formula  space group  system  functional  remark  highest-frequency Γ mode without LO–TO splitting [1/cm]  experiment
ZrSnS4  -  sheet, +2.4% uniaxial strain in its plane, at right angles to a shortest lattice vector  PET-MAD-S 1.6 (machine-learned potential)  without LO-TO splitting  345  -
O6Sr2TiZr  Amm2  -  rigid-ion Morse (force field)  doubtful; without LO-TO splitting  963  -
SnGeSiN4  Pm  -  PET-OMAD-S+D3(BJ) (machine-learned potential)  without LO-TO splitting  935  -
alpha-magnesium  -  under 2 GPa pressure  r²SCAN  without LO-TO splitting  285  Mg (hcp, P63/mmc) at ambient pressure: highest zone-centre phonon 7.23 THz (290 K, Γ3+ mode, from force-constant fit to measured phonon data)
CrSe4Ta  Cmmm  -  PET-OMat-S (machine-learned potential)  without LO-TO splitting  264  -
CHf2Si  Pmmn  -  MACE-MPA-0 (machine-learned potential)  without LO-TO splitting  567  -
AsNaZn  P4/nmm  -  PBEsol  without LO-TO splitting  231  -
Hf2MoO8Ti  Pmm2  -  SevenNet-l3i5 (machine-learned potential)  without LO-TO splitting  745  -